Compound, Symmetry, Functional, Remark, Energy of mixing from KInGe2O6 and KInSi2O6 in the C2/c structure [meV/atom]
triclinic ordered KInSi₁.₅Ge₀.₅O₆, "P1, #1", r2SCAN+D3(BJ), doubtful: it includes the strain energy of another functional's geometry, 2.708